Computed values

| Crystal | Symmetry | Theory | Remark | Result |
|---|---|---|---|---|
| P-3m1 SnS2(0001) on Pnma MoO3(100) | - | r2SCAN+rVV10 | - | work of separation (WoS) 0.159 J/m^2; shortest interatomic distance across the interface 3.09 Å; interfacial dipole shift -0.0896 eV |
| film of MoSe₂(0001) on MgV₂O₆(001) | - | r2SCAN+rVV10 | - | work of separation (WoS) 0.265 J/m^2; shortest interatomic distance across the interface 3.06 Å; interfacial dipole shift -0.0438 eV |
| film of Ar(110) on MgF₂(110) | - | r2SCAN+rVV10 | - | work of separation (WoS) 0.0809 J/m^2; shortest interatomic distance across the interface 3.22 Å; interfacial dipole shift -0.0863 eV |
| film of TmTl(100) on SiS₂(010) | - | r2SCAN+rVV10 | - | shortest interatomic distance across the interface 2.59 Å; interfacial dipole shift -1.19 eV |
| Sc₂NiAl₈ | P4/mmm, no. 123 | r2SCAN | - | formation energy -0.50 eV/atom |
| Imm2 Cu2GeTe3(101) on Pmn21 Cu2MgSiSe4(110) | - | r2SCAN+rVV10 | this method failed a lab check: work of separation | work of separation (WoS) 0.412 J/m^2 |
| Pm-3m FeCo(110) on Pm-3m ZrRh3(110) | - | r2SCAN+rVV10 | - | work of separation (WoS) 4.63 J/m^2; shortest interatomic distance across the interface 2.44 Å; contact potential difference Φ(FeCo) − Φ(ZrRh₃) 0.623 eV |
| Fm-3m TiN(100) on P63/mmc Zr2N2S(0001) | - | r2SCAN+rVV10 | - | shortest interatomic distance across the interface 2.08 Å; interfacial dipole shift -1.36 eV |
| Ir(111) on TiO2(100) (rutile structure) | - | r2SCAN+rVV10 | - | interface spacing 1.84 Å |
| SrMoO₄(112) (scheelite type) with a Fe(110) overlayer | - | r2SCAN+rVV10 with HSE06 band edges | - | electron Schottky barrier 0.711 eV |
| BaAs₂P | C2/m, no. 12 | r2SCAN | - | formation energy -0.79 eV/atom |
| Pd on InAs(110) | - | r2SCAN with HSE06 band edges | this method failed a lab check: a barrier's change between two contacts on one III–V crystal; this method failed a lab check: a barrier's change between two nitrides or other such compounds on Si or Ge | electron Schottky barrier -0.320 eV; hole Schottky barrier 0.570 eV |